## K2SrSnI6 [P21/m]
DFT-r2SCAN results
calculated band gap: 2.57 eV

## BiBa2SbO6 [#148]
DFT-r2SCAN results
calculated band gap: 2.34 eV

## CaAuSb [P63/mmc]
DFT-HSE06 results
calculated band gap: 0.00 eV

## IrNdAsH [#129]
DFT-r2SCAN results
remark: 4f levels left out
calculated band gap: 0.00 eV